DFT results

Q: What does PBEsol (partly with r²SCAN force constants) + T-matrix and Boltzmann transport give for the point defect Pb_C in 4H-silicon carbide (4H, hex. C lattice site, uncharged, 1E+20 defects/cc) (remark: the same calculation in r2SCAN missed its lab check; from a small supercell, whose images affect the defect strongly)?
A: The average phonon-defect scattering rate at 2 THz is 17 ns⁻¹, the average phonon-defect scattering rate at 3 THz is 1000 ns⁻¹, the average phonon-defect scattering rate at 4 THz is 72 ns⁻¹, the average phonon-defect scattering rate at 6 THz is 47 ns⁻¹, the average phonon-defect scattering rate at 8 THz is 130 ns⁻¹ and the average phonon-defect scattering rate at 12 THz is 120 ns⁻¹.